Simulation summary

amorphous InGaZnO4 cooled from the melt at 270 K/ps, O atom (neighbours In at 2.09 Å (which has 3 O), In at 2.09 Å (6 O), In at 2.12 Å (6 O); 2.88 Å from the defect) at an O vacancy holding one H (charge 0; as H on metal; the missing O was bonded to 1 In, 1 Ga and 2 Zn; nearest metals Ga at 1.9 Å, Zn at 2.4 Å, Zn at 2.5 Å, In at 2.9 Å and Ga at 3.4 Å)
functional: LAK on r²SCAN geometries
remark: a learned potential made the glass; this form is never the stable one in HSE06
integrated s spin density within the atom's PAW sphere: 0.006 electrons
p component of the local spin magnetization in the PAW sphere: 0.056 electrons

amorphous Ga-Zn-O with Ga:Zn = 2:1, Ga atom (neighbours O at 1.85, 1.86 and 1.92 Å; nearest metal Ga at 3.02 Å; 1.77 Å from the defect) with the most spin in its sphere at an O vacancy (charge +1; the missing O was bonded to 2 Ga and 2 Zn; nearest metals Ga at 1.8 Å, Zn at 2.1 Å, Ga at 2.4 Å, Zn at 2.5 Å and Ga at 3.4 Å)
functional: HSE06 on r²SCAN geometries
remark: a learned potential made the glass; this form is never the stable one in HSE06
integrated s spin density within the atom's PAW sphere: 0.161 electrons
p component of the local spin magnetization in the PAW sphere: 0.130 electrons
local d spin magnetization in the PAW sphere: 0.003 electrons

Ga2O3 (amorphous), Ga atom (neighbours O at 1.83, 1.91, 1.91, 1.92 and 2.15 Å; nearest metal Ga at 2.96 Å; 4.05 Å from the defect) at an O vacancy (charge +1; the missing O was bonded to 3 Ga; nearest metals Ga at 1.7 Å, Ga at 2.0 Å, Ga at 2.3 Å, Ga at 3.1 Å and Ga at 3.2 Å)
functional: LAK on r²SCAN geometries
remark: a learned potential made the glass; this form is never the stable one in HSE06
integrated s spin density within the atom's PAW sphere: 0.002 electrons
p component of the local spin magnetization in the PAW sphere: 0.002 electrons
local d spin magnetization in the PAW sphere: 0.001 electrons

amorphous Ga-Zn oxide (Ga:Zn = 1:1), H atom (neighbours Zn at 1.78 Å (which has 3 O), Zn at 1.80 Å (3 O); nearest O at 2.45 and 2.48 Å; H at 1.52 Å) at an O vacancy holding two H (charge +1; as two H on metals; the missing O was bonded to 2 Ga and 1 Zn; nearest metals Ga at 2.0 Å, Zn at 2.0 Å, Ga at 2.4 Å, Zn at 3.1 Å and Ga at 3.2 Å)
functional: LAK on r²SCAN geometries
remark: a learned potential made the glass; the structure isn't a minimum in HSE06; this form is never the stable one in HSE06
integrated s spin density within the atom's PAW sphere: 0.121 electrons

amorphous mixed oxide of indium, gallium and zinc in the atomic proportions 3:2:1, H atom (neighbours Zn at 1.77 Å (which has 5 O), In at 2.19 Å (4 O); nearest O at 2.54 and 2.70 Å) at an O vacancy holding one H (charge 0; as H on metal; the missing O was bonded to 1 In, 2 Ga and 1 Zn; nearest metals In at 1.8 Å, Ga at 2.0 Å, Zn at 2.2 Å, Ga at 2.5 Å and Ga at 3.5 Å)
functional: HSE06 on r²SCAN geometries
remark: a learned potential made the glass; it may ionize in a larger cell; this form is never the stable one in HSE06
integrated s spin density within the atom's PAW sphere: 0.075 electrons

amorphous In-Zn oxide (In:Zn = 1:2), Zn atom (neighbours O at 1.89, 1.93 and 1.97 Å; nearest metal Zn at 2.77 Å; 2.26 Å from the defect) at an O vacancy (charge +1; the missing O was bonded to 2 In and 2 Zn; nearest metals In at 2.0 Å, Zn at 2.3 Å, Zn at 2.5 Å, In at 2.7 Å and Zn at 3.2 Å)
functional: HSE06 on r²SCAN geometries
remark: a learned potential made the glass; it may ionize in a larger cell; this form is never the stable one in HSE06
integrated s spin density within the atom's PAW sphere: 0.022 electrons
p component of the local spin magnetization in the PAW sphere: 0.031 electrons
local d spin magnetization in the PAW sphere: 0.010 electrons

amorphous mixed oxide of indium, gallium and zinc in the atomic proportions 1:3:6, O atom (neighbours Ga at 1.88 Å (which has 4 O), Zn at 2.00 Å (3 O), Zn at 2.05 Å (4 O), Zn at 2.38 Å (5 O); 2.46 Å from the defect) at an O vacancy (charge +1; the missing O was bonded to 1 Ga and 3 Zn; nearest metals Zn at 1.7 Å, Zn at 1.9 Å, Zn at 2.2 Å, Zn at 2.9 Å and Ga at 2.9 Å)
functional: LAK on r²SCAN geometries
remark: a learned potential made the glass; this form is never the stable one in HSE06
integrated s spin density within the atom's PAW sphere: 0.004 electrons
p component of the local spin magnetization in the PAW sphere: 0.032 electrons

amorphous mixed oxide of indium, gallium and zinc in the atomic proportions 1:2:1, Ga atom (neighbours O at 1.80, 1.82 and 1.86 Å; nearest metal Ga at 2.83 Å; 1.83 Å from the defect) at an O vacancy (charge +1; the missing O was bonded to 3 Ga; nearest metals Ga at 1.8 Å, Ga at 1.8 Å, Ga at 2.4 Å, Ga at 3.3 Å and Zn at 3.4 Å)
functional: HSE06 on r²SCAN geometries
remark: a learned potential made the glass; this form is never the stable one in HSE06
integrated s spin density within the atom's PAW sphere: 0.028 electrons
p component of the local spin magnetization in the PAW sphere: 0.060 electrons
local d spin magnetization in the PAW sphere: 0.018 electrons